CoNi$_2$Si(111) surface (space group P4/mmm, No. 123), slab: large / learned potential, on a structure that it relaxed and DFT didn't / adsorption energy of C by a learned potential, on a structure that it relaxed and DFT didn't 2.33 eV / adsorption energy of O by a learned potential, on a structure that it relaxed and DFT didn't -0.20 eV / adsorption energy of C less that of O by a learned potential, on a structure that it relaxed and DFT didn't 2.53 eV
Hf$_5$Pd$_{16}$ScSi$_7$(100) surface (space group P4/mmm, No. 123) / learned potential, on a structure that it relaxed and DFT didn't / adsorption energy of C by a learned potential, on a structure that it relaxed and DFT didn't 1.11 eV
Bi$_3$In$_{10}$Ni$_{12}$Sn(0001) surface (space group R3m, No. 160), slab: large / learned potential, on a structure that it relaxed and DFT didn't / adsorption energy of C by a learned potential, on a structure that it relaxed and DFT didn't 3.41 eV / adsorption energy of CH3 by a learned potential, on a structure that it relaxed and DFT didn't 0.69 eV / adsorption energy of C less that of CH3 by a learned potential, on a structure that it relaxed and DFT didn't 2.72 eV
ScCu4Ga (space group F-43m), (111) surface / learned potential, on a structure that it relaxed and DFT didn't / adsorption energy of C by a learned potential, on a structure that it relaxed and DFT didn't 2.80 eV